[r²SCAN+rVV10] Au2Ir2Te5 (Pm, No. 6): total magnetic moment per atom = 0.0 μ_B/atom
[r²SCAN+rVV10] Ga2MoSe6 (P21/c, No. 14): total magnetic moment per atom = 0.0 μ_B/atom